Task: estimate the r²SCAN result for Ga on Si's site next to interstitial C in diamond cubic Si (space group Fd-3m) (net spin 0 μB at charge +1 and 1 μB at charge 0, in a metastable form at charge 0) (remark: it has rearranged away from the named sites; other motions may carry the capture; one vibration describes it poorly; the carrier changes its orbital on the way; from an extrapolated curve; such barriers missed their lab check, and real ones can be far lower).
Answer: Marcus-theory energy barrier to hole capture, initial charge 0 0.02 eV

Task: estimate the r²SCAN result for a Hf vacancy in monoclinic HfO2 (space group P2_1/c) (total magnetic moment 0 μB for q = -2 and 1 μB for q = -3, metastable configuration at q = -2) (remark: one charge is never the lowest (negative U); one vibration describes it poorly; from an extrapolated curve; such barriers missed their lab check, and real ones can be far lower).
Answer: Marcus barrier height for electron trapping at the defect with charge -2 0.03 eV

Q: What does HISS give for a pair made of a Mn-on-Ga substitution and a Ga vacancy in wurtzite GaN (net spin moment: 5 μB for charge 0, 4 μB for charge -1) (remark: the spin is unsure; other motions may carry the capture; such barriers missed their lab check, and real ones can be far lower)?
A: The Marcus barrier height for electron trapping at the defect with charge 0 is 0.77 eV.